Simulation summary

The (10-10) surface of Mg2PdAu5Zn2Al2 in P-3m1 was studied in r2SCAN meta-GGA, where its E_vac − EF equals 4.12 eV.

Within r2SCAN meta-GGA, the (2 1 -1) surface of Ti3BN in P21/m is found to have a surface energy σ of 2.23 J m-2.

The (1 5 0) surface of Pb5ZrTi4O15 in Cmm2 was studied in r2SCAN meta-GGA, where its surface energy σ equals 0.82 J m-2.

InTaS2 in P-6m2 was studied in a learned potential, on slabs that it relaxed and DFT didn't, where its Wulff-averaged surface energy from slabs optimized by a machine learning interatomic potential without DFT relaxation equals 0.87 J m-2, its area fraction of the dominant facet family in the Wulff shape (MLIP-relaxed slabs, no DFT relaxation) equals 33 %, its equilibrium morphology flatness from MLFF-optimised slabs without DFT re-optimisation equals 2.14, its equilibrium morphology elongation (slabs optimised with an ML potential, not with DFT) equals 1 and its equilibrium morphology sphericity (slabs optimised by ML potential, not by DFT) equals 0.88.